DFT results

Q: What does PBE give for TiCsF4 in P4/mmm?
A: The maximum on-site magnetic moment is 0.70 μ_B, the magnetic polarization J is 0.11 T, the absolute spin polarisation at the Fermi level is 100 % and the magnetic energy difference ΔE = E_other − E_FM (lowest-energy other order) is 2 meV per magnetic atom.